First-principles data

Ag3CuCl4 [Pmn21] / DFT-r2SCAN / mass density 4.72 g/cm³ / formation energy with respect to competing phases 40 meV atom⁻¹ / cohesion energy 2.81 eV per atom
Mg8Sn [Cmcm], (331) slab / DFT-r2SCAN / surface energy γ 0.63 J/m2
MgFeGaO4 [Imma] / DFT-r2SCAN / highest magnetic moment on any atom 3.95 Bohr magnetons / saturation magnetisation μ_0M_s 0.00 T / FM stabilisation energy against the most favourable competing order -16 meV per magnetic atom
Ca3In2Br8 [C2/m] / r²SCAN+rVV10 / compression modulus 17 GPa
AgHg4Se5 [R3m] / DFT-r2SCAN / mean atomic volume 28.7 Å³ per atom
Zr3N4 [Pnma] / DFT-r2SCAN / magnetic moment 0.00 μ_B/atom
MoPt3Si4 [Pnma], (013) surface / DFT-PBEsol / surface energy γ 1.91 J/m2
BiAl2Se4 [P4/nnc] / r²SCAN+rVV10 / magnetic moment 0.00 μ_B/atom
SmNb2N4 [Cmcm] / DFT-r2SCAN (remark: 4f moments left out) / magnetic moment 0.00 μ_B/atom
CaPbTeO6 [P312] / r²SCAN+rVV10 / magnetic moment 0.00 μ_B/atom
Hf15MoO32 [Cm] / DFT-r2SCAN / calculated band gap 1.83 eV
AlSiCN [P3m1], interstitial Na / a hydrogen-like model (on r²SCAN's band mass) (remark: a hydrogen-like estimate) / defect donor level below the conduction band edge 0.07 eV / deepest defect level measured from the nearest band edge 0.07 eV
Mg4NiPb [Immm], (013) surface, no spin / DFT-r2SCAN / vacuum work function 3.48 eV
LaRe2Si2 [Imma] / DFT-r2SCAN / particle elongation (Gibbs–Wulff construction) 1.03 / Wulff shape flatness 1.373 / Wulff area fraction of the main facet family 18 % / mean specific surface energy of the Wulff polyhedron 1.88 J/m2 / formation energy at a particle size of 5 nm -0.311 eV per atom / Wadell sphericity of the Wulff polyhedron 0.95
BaBiHf7O16 [P1] / r²SCAN0 / heat of formation -3.51 eV per atom
cubic BaNbO3 / DFT-PBEsol / magnetic moment 0.00 μ_B/atom
Ni3ZnGa3 [Ia-3d] / DFT-r2SCAN / mass density 8.25 g/cm³ / formation energy with respect to competing phases -14 meV atom⁻¹ / cohesion energy 3.81 eV per atom / density of states at the Fermi level 0.33 per eV per atom [observed: density = 8.01 g/cm³ (Ga4Ni3 type, X-ray diffraction)]
Na2ZrTe3 [C2/m] / r²SCAN+rVV10 / mass density 4.89 g/cm³ / formation energy with respect to competing phases -47 meV atom⁻¹ / cohesion energy 3.75 eV per atom
K2SnS2 [P21/c] / r²SCAN+rVV10 / rigidity modulus 7 GPa / Young modulus 18 GPa
Cs2PbTe3 [Pnma], (001) slab / r²SCAN+rVV10 / surface energy γ 0.18 J/m2
Nb4SnC3 [P63/mmc] / DFT-r2SCAN / calculated band gap 0.00 eV
ZnMnSi2O6 [P21/c], (010) slab / r²SCAN+U / surface energy γ 0.88 J/m2
cubic perovskite BaPaO3 / DFT-r2SCAN / compression modulus 125 GPa
SrAuIn [Pnma], (100) slab / DFT-r2SCAN / surface energy γ 0.82 J/m2